DFT results

With r²SCAN+rVV10, we obtain for Sr<sub>6</sub>BiSe<sub>4</sub> in Cmcm an average Sr Bader charge of 1.42 e, an average Bi Bader charge of -2.04 e and an average Se Bader charge of -1.53 e. With r²SCAN+rVV10, we obtain for TlSr2YBr8 in P2/m an average Tl Bader charge of 0.70 e, an average Sr Bader charge of 1.60 e, an average Y Bader charge of 2.11 e and an average Br Bader charge of -0.75 e. Calculations on Yb<sub>6</sub>RuO<sub>12</sub> in R-3 with r²SCAN yield an average Yb Bader charge of 2.18 e, an average Ru Bader charge of 2.15 e and an average O Bader charge of -1.27 e. Calculations on C<sub>4</sub>H<sub>8</sub>BrNO<sub>2</sub> in P2<sub>1</sub>2<sub>1</sub>2<sub>1</sub> with r²SCAN+rVV10 yield an average C Bader charge of 0.60 e, an average H Bader charge of 0.23 e, an average O Bader charge of -1.19 e, an average N Bader charge of -1.14 e and an average Br Bader charge of -0.72 e. With r²SCAN, we obtain for Y<sub>2</sub>Fe<sub>2</sub>B<sub>2</sub>CN in P4mm an average Y Bader charge of 1.89 e, an average Fe Bader charge of 0.11 e, an average B Bader charge of 0.23 e, an average C Bader charge of -2.33 e and an average N Bader charge of -2.14 e. Calculations on Hf<sub>4</sub>CoZn<sub>3</sub> in P4/mmm with r²SCAN yield an average Hf Bader charge of 1.15 e, an average Co Bader charge of -1.33 e and an average Zn Bader charge of -1.09 e. With r²SCAN, we obtain for La<sub>3</sub>IrAl<sub>3</sub>Sn<sub>2</sub> in P-62m an average La Bader charge of 1.37 e, an average Ir Bader charge of -3.37 e, an average Al Bader charge of 0.80 e and an average Sn Bader charge of -1.56 e. With r²SCAN, we obtain for KNa<sub>2</sub>Zn<sub>2</sub>F<sub>7</sub> in I4/mmm an average K Bader charge of 0.90 e, an average Na Bader charge of 0.92 e, an average Zn Bader charge of 1.51 e and an average F Bader charge of -0.82 e. With r²SCAN, we obtain for Y2AgP2O in C2/m an average Y Bader charge of 1.98 e, an average Ag Bader charge of -0.08 e, an average P Bader charge of -1.22 e and an average O Bader charge of -1.44 e. With r²SCAN, we obtain for CuF in I41/amd an average Cu Bader charge of 0.67 e and an average F Bader charge of -0.67 e. With r²SCAN, we obtain for YHfP<sub>2</sub> in R-3m an average Y Bader charge of 1.77 e, an average Hf Bader charge of 1.88 e and an average P Bader charge of -1.82 e. With r²SCAN+rVV10, we obtain for Na<sub>3</sub>PaGe<sub>2</sub>Se<sub>6</sub> in C2/m an average Na Bader charge of 0.85 e, an average Pa Bader charge of 2.14 e, an average Ge Bader charge of 0.79 e and an average Se Bader charge of -1.05 e. Calculations on Ca3In2As4 in Pnnm with r²SCAN+rVV10 yield an average Ca Bader charge of 1.44 e, an average In Bader charge of 0.69 e and an average As Bader charge of -1.42 e. Calculations on YFe in Cmcm with r²SCAN yield an average Y Bader charge of 1.39 e and an average Fe Bader charge of -1.39 e. Calculations on SrPu<sub>4</sub>S<sub>8</sub> in C2/m with r²SCAN+rVV10 yield an average Sr Bader charge of 1.58 e, an average Pu Bader charge of 1.91 e and an average S Bader charge of -1.15 e. Calculations on Sr<sub>7</sub>CaMn<sub>3</sub>Ti<sub>5</sub>O<sub>24</sub> in Cm with r²SCAN+U yield an average Sr Bader charge of 1.62 e, an average Ca Bader charge of 1.64 e, an average Mn Bader charge of 2.02 e, an average Ti Bader charge of 2.37 e and an average O Bader charge of -1.29 e.